Crystal & Case & Theory & Remark & Outward kinetic energy left to the AlCl3 once it has escaped (estimated after a recoil of 3.154 eV) [eV] & Outward kinetic energy left to the AlCl3 once it has escaped (estimated after a recoil of 3.361 eV) [eV] & Outward kinetic energy left to the AlCl3 once it has escaped (estimated after a recoil of 3.819 eV) [eV] & Outward kinetic energy left to the AlCl3 once it has escaped (estimated after a recoil of 4.208 eV) [eV] & Outward kinetic energy left to the AlCl3 once it has escaped (estimated after a recoil of 5.379 eV) [eV] \\
\hline
initially bare Al(111), then modified (added Cl: 10.9 per nm²) & recoil ejection of AlCl2 from the surface, kick along the outward normal to the group AlCl2 as a whole, which has 2 Al-Cl bonds to the surface and whose Al lies 1.96 Å below the highest atom, 0.83 nm² cell at 0 K & r²SCAN molecular dynamics & not checked against measurements & 0.01 & 0.10 & 0.23 & 0.39 & 1.45 \\